At the DFT-LDA level, Pu2InGe in P4/mmm (remark: not the ground state) shows a formation energy of -0.36 eV/atom.

At the DFT (PBEsol) level, Mg6SnAl in P4/mmm ((100) biaxial strain, ε = +0.5%) shows a volume of 21.5 Å³/atom.

According to optB86b-vdW, SrPd2Si2 in P4/nmm (remark: doubtful: it includes the strain energy of another functional's geometry) has a formation energy of -0.73 eV/atom.

At the HSE06+D3 level, In4Te2SeS in R3m (+1.5% biaxial strain in the (0001) plane) shows a lattice constant a of 4.204 Å, a lattice constant c of 51.22 Å, a density of 5.245 g/cm³, a mean distance to the nearest neighbour of 2.723 Å, a shortest distance from In to its first shell of neighbours of 2.603 Å and a longest distance from In to its first shell of neighbours of 2.814 Å.

At the HISS level, YScNb3C4 in Cm (+2.4% biaxial strain parallel to (001), zero out-of-plane strain) shows a density of states within about 0.2 eV of the Fermi level of 0.259 states/eV per atom.

At the DFT (PBEsol) level, Zn4ScGaO7 in P63/mmc shows a shear modulus (Hill average) of 53.75 GPa, a Young's modulus (Hill average) of 145.2 GPa, an elastic constant C11 of 241.3 GPa, an elastic constant C12 of 134.2 GPa and an elastic constant C13 of 111.1 GPa.

At the PET-OMat-S+D3(BJ) (machine-learned potential) level, Ti3InN in Pm-3m (-1.2% biaxial strain in the (111) plane) shows a volume of 14.1 Å³/atom.

According to DFT (PBEsol), BaLaFeNbO6 in Cm has a volume of 12.9 Å³/atom.